reaction Ni(tmeda)Cl2* + SiCl3* → Ni(tmeda)Cl* + SiCl4* on Si-terminated NiSi2(111), tmeda: tetramethylethylenediamine by rev-vdW-DF2 (remark: this method puts whole depositions too far uphill) → reaction energy relative to isolated adsorbed species, without coadsorbate interactions -0.71 eV
W cluster with 6 atoms on a free-standing MoS2 single layer containing V_S at one in 16 top S sites, most stable structure that is 3D or stands on the surface by r2SCAN+rVV10 (remark: the program warned about an electronic state) → smallest W-W separation within the cluster 2.35 angstrom, distance to the nearest surface S atom 2.29 angstrom, net Bader charge of the cluster 2.08 e, Hirshfeld net spin population N↑ − N↓ of the cluster 0.2 μB, cluster adhesion energy referenced to the unrelaxed gas-phase cluster in its supported shape (positive means bound) 9.79 eV
180° DW on (11-20) in wurtzite-type GaP, armchair-type inversion domain boundary (IDB) by HSE06 on r2SCAN+rVV10 geometries (remark: not checked against measurements) → γ_DW 279.7 mJ/m², activation energy per unit area for moving the entire domain wall one step 296.5 mJ/m²
initially clean β-Si3N4(10-10) surface after adsorption of 1.5 HF molecules per nm², cell area 1.32 nm² by r2SCAN+rVV10 (remark: a rebuilt layer, which a real surface needn't reach; from a provisional projection) → mean ICOHP for F-Si pairs where the added F binds to 1 Si -8.86 eV, average covalent bond order ICOBI between F and Si for newly added F bonded to 1 Si 0.67
bare Cu(111) slab, bis(ethylcyclopentadienyl)ruthenium adsorbed on a full inhibitor layer of 2,2,6,6-tetramethyl-3,5-heptanedione (enol) (bound by Hthd → C11H19O2* + ½ H2; 1.3 per nm²), less one molecule per cell,, surface cell area 1.48 nm², p = 10 Pa by transition-state theory on optB88-vdW//r2SCAN+rVV10 (remark: not checked against measurements; the inhibitors move aside, over an unknown barrier; with estimated vibrations) → log10(equilibrium coverage) of the molecularly adsorbed species at 250 °C, as a fraction of sites and with reactions neglected -2.5
hydrogenated amorphous silicon carbonitride (SiCN:H) with 21% H (modelled as Si46N32C26H28), reaction Si-N + HF → Si-F + H-N of one molecule with one Si-N bond, at one 1.79 Å bond picked as typical, with the attacked Si bonded to 3 N and 1 C, and the leaving N to 3 Si at angles of 116° and 120° to the bond by PBE0-D3(BJ) on r2SCAN+rVV10 geometries (remark: barely checked against measurements; the glass is a bond-switching model; this glass's gap and easiest reactions may be those of defects; probably about 0.2 eV too low, to judge by coupled cluster on molecules; the attacked bond doesn't fully break; a higher saddle may lie on the way) → E_TS (vs. free gas + empty glass) 0.89 eV, barrier height from the molecule's lowest-energy configuration adjacent to the bond 1.52 eV
one Rh atom adsorbed on 2% biaxially tensile-strained free-standing pristine monolayer 1H-MoS2 by r2SCAN+rVV10 (remark: not checked against measurements) → trans-sheet penetration energy barrier measured from the as-landed position 2.91 eV
B-Nb2O5 (space group C2/c), interstitial Mo by r2SCAN meta-GGA → Q_Bader(Mo), q = +6 2.88 e, Q_Bader(Mo), q = +1 1.74 e, Q_Bader(Mo), q = 0 1.55 e
BH2Cl adsorbate on Ni(111) by optB88-vdW//rev-vdW-DF2 (remark: the same calculation in rev-vdW-DF2 missed its lab check on binding energies) → harmonic Gibbs free energy of adsorption at 10 Pa and 200 °C -0.51 eV, harmonic Gibbs free energy of adsorption at 10 Pa and 300 °C -0.25 eV, harmonic Gibbs free energy of adsorption at 10 Pa and 400 °C 0.00 eV
an isolated pair of neutral Ni and Pt atoms, lowest electronic state found, the interaction energy over the bare nuclei's repulsion by scalar-relativistic r2SCAN (remark: not checked against measurements) → screening function Φ(R = 0.8 Å) 0.0109, screening function Φ(R = 0.9 Å) 0.00727
Ta-doped 2H-WS2 (P63/mmc) with 3.12% of W sites substituted (5.7×10²⁰ cm⁻³), layered bulk, neutral dopants in a periodic supercell, undoped r2SCAN+rVV10 lattice parameters, without SOC by HSE06 on r2SCAN+rVV10 geometries (remark: not checked against measurements) → M_rms·V_cell for dopant scattering of holes (q = 0.57 Å⁻¹, states 0.52 eV from E_v) 120 eV Å³
aqueous acid etch step on an oxidized Zr nitride surface (cluster Zr(OH)3-NH2, Zr-N bond hydrolyzed with H3O⁺), 3 additional explicit water molecules, 1 M etchant, hydrolysis by PBE0-D3(BJ)/SMD//B3LYP-D4 (remark: this method missed its lab check; the change with temperature is unreliable; the metal has fewer neighbors than in many solids, so may react far more easily than its film; the metal may hold too few waters; ωB97M-V's barriers on metals are below measured ones) → base-10 logarithm of the per-bond Eyring rate in s⁻¹ at 80 °C and an etchant concentration of 1 mol L⁻¹ 5.5, base-10 logarithm of the per-bond Eyring rate in s⁻¹ at 160 °C and an etchant concentration of 1 mol L⁻¹ 6.9
the gas-phase dissociative ionization e⁻ + Pb(OH)4 → Pb(OH)3 + OH⁺ + 2 e⁻ by ωB97M-V//ωB97X-D3(BJ) (remark: not checked against measurements) → thermodynamic threshold energy at 0 K 15.47 eV
Br in place of one Mo atom 4.6 Å below the Mo(100) surface by rev-vdW-DF2 (remark: this method missed its lab check on pure metals) → E_sub (Br from HBr(g) − ½H2(g), Mo to Mo(s)) 3.85 eV
gas-phase reaction HfCpCl3 + Si(OH)(CH3)(OSiH3)2 → Hf(OSi(CH3)(OSiH3)2)CpCl2 + HCl, second reactant: a molecular model of a silanol beside a methyl; surface modeled: a low-k organosilicate by PW6B95-D3(BJ)//ωB97X-D3(BJ) (remark: not checked against measurements; the saddle lies below the separated products) → activation enthalpy at 298 K relative to the separated reactants on the singlet surface -16.5 kJ/mol
a-In–Ga–Zn–O with cation ratio In:Ga:Zn = 3:1:1, O atom (neighbours Ga at 1.88 Å (which has 4 O), In at 2.15 Å (3 O), In at 2.24 Å (5 O), In at 2.52 Å (6 O); 3.09 Å from the defect) at an O vacancy (charge +1; the missing O was bonded to 2 In and 1 Zn; nearest metals In at 1.5 Å, In at 2.5 Å, Zn at 2.7 Å, Ga at 3.2 Å and In at 3.5 Å) by r2SCAN meta-GGA (remark: a learned potential made the glass; this form is never the stable one in HSE06) → site-projected s spin magnetisation (PAW sphere) 0.005 electrons, on-site p spin magnetisation within the PAW radius 0.055 electrons
wurtzite AlN with Mg on 16.7% of the cation sites and Ta on 8.33% of the cation sites, (0001) film at +3% biaxial strain, one quasi-random Al36Mg8Ta4N48 cell by r2SCAN meta-GGA (remark: not checked against measurements) → static k value perpendicular to the c-axis at fixed strain 9.10, static dielectric constant along c at fixed strain 11.54
gaseous C6H6NO (SMILES Nc1ccc([O])cc1) by ωB97M-V//ωB97X-D3(BJ) (remark: not checked against measurements) → electron affinity (adiabatic) 1.66 eV
amorphous gallium-zinc oxide (1:2 Ga:Zn), Zn atom (bonded to 4 O at 1.91 to 2.07 Å), undefected host, quenched structure no. 2 by HSE06 on r2SCAN geometries (remark: such values missed their lab check; a learned potential made the glass) → C_Q (e²qQ/h) of ⁶⁷Zn -21.2 MHz
dissociative attachment (e + RuH → Ru⁻ + H, gas phase) by B2GP-PLYP-D3(BJ)//ωB97X-D3(BJ) (remark: not checked against measurements; an atom's spin-orbit lowering may be too small) → thermodynamic threshold energy at 0 K 1.67 eV
Sn-doped Si3Ge (P-4m2, 0.694% of Si sites substituted, 2.5×10²⁰ cm⁻³), ordered alloy, periodic array of neutral dopants, site beside 2 Si and 2 Ge, at the undoped r2SCAN lattice, site symmetry mm2, no spin-orbit coupling by LAK on r2SCAN geometries (remark: the same calculation in HSE06 missed its lab check; another form is close in energy, and other methods may prefer it) → calculated shift in bandgap energy from the undoped to the doped crystal (host-like band edges) -0.015 eV
gas-phase reaction SiF2Cl2 → SiF2Cl + Cl by CCSD(T)//PBE0-D3(BJ) → enthalpy of bond dissociation at 298 K 477.7 kJ/mol
gas-phase dissociative electron attachment e⁻ + GaCl2(NMe3) → GaCl(NMe3) + Cl⁻ by ωB97M-V//ωB97X-D3(BJ) (remark: not checked against measurements) → thermodynamic threshold energy at 0 K -0.97 eV
rhombohedral AlF3, W(Al) by r2SCAN with HSE06 band edges (remark: such peaks were too low in GaN) → photoluminescence peak energy for radiative recombination of a valence-band hole with the defect in charge state 0 4.06 eV
gaseous HfCl3I by ωB97X-D3(BJ) → electric dipole magnitude 0.43 D
(001)-oriented CuCl2 surface, ligand transfer Cl* + H(Me2amd) → Me2amd* + HCl (Me2amd = N,N'-dimethylacetamidinate), which hands Me2amd to a top Cu atom (originally bonded to 4 Cl), cell area 1.67 nm² by r2SCAN+rVV10 (remark: a lower magnetic state may exist; its electronic state is in doubt; the saddle may be that of another motion) → Bader charge of the reacting Cl atom at the transition state -0.32 e, Bader charge of the reacting H atom at the transition state 0.33 e
TaP (space group I41md), free-standing 0.66 nm thick (100) film, 4 atomic layers by r2SCAN meta-GGA (remark: this method missed its lab check on elements' work functions) → work function Φ 4.91 eV
bare W(110), reaction MoO2Cl2 → MoO2Cl* + Cl* at a full inhibitor layer of acetic acid (bound by AcOH → C2H3O2* + ½ H2; 7.4 per nm²), 1.48 nm² cell by optB88-vdW//r2SCAN+rVV10 (remark: not checked against measurements; the inhibitors move aside, over an unknown barrier) → ΔE_rxn (separated reactants → adsorbed products) 0.43 eV
polar orthorhombic (Pca21) ZrO2 with Lu on 6.25% of the cation sites and Nb on 6.25% of the cation sites, stress-free, one quasi-random Zr28Lu2Nb2O64 cell, uniform polarization reversal with oxygen crossing the cation planes, through Pbcm by r2SCAN meta-GGA (remark: the same calculation in r2SCAN+rVV10 missed its lab check; real films switch at far lower fields) → forward intrinsic coercive field (maximum-slope estimate from the switching path) 14.6 MV/cm, intrinsic switching field from the maximum slope of the energy path, backward 14.5 MV/cm
a-In–Ga–Zn–O with cation ratio In:Ga:Zn = 5:1:6, Zn atom (bonded to 4 O; 2.94 Å from the defect) at interstitial H (charge -1; as a hydroxyl; nearest metals Zn at 2.4 Å, Zn at 2.5 Å, In at 2.5 Å, Zn at 2.5 Å and In at 2.9 Å) by LAK on r2SCAN geometries (remark: such values missed their lab check; a learned potential made the glass; metals trap two of the electrons, and in HSE06 such forms are almost never as stable as charge +1; includes a lasting rearrangement of the glass) → C_Q (e²qQ/h) of ⁶⁷Zn 23.7 MHz
single Ir adatom on Ru_1ML/Ir(111) (pseudomorphic) by r2SCAN+rVV10 (remark: not checked against measurements; the program warned about an electronic state; the added element's arrangement is assumed) → lowest-barrier direction's hop activation energy 0.555 eV
an isolated pair of neutral V and I atoms, lowest electronic state found, positive if the I end is positive by scalar-relativistic r2SCAN → dipole moment μ at an interatomic distance of 0.3 Å 1.99 D, dipole moment μ at an interatomic distance of 0.35 Å 1.67 D, dipole moment μ at an interatomic distance of 0.4 Å -0.96 D, dipole moment μ at an interatomic distance of 0.45 Å -2.33 D, dipole moment μ at an interatomic distance of 0.5 Å -1.37 D, dipole moment μ at an interatomic distance of 0.6 Å -0.94 D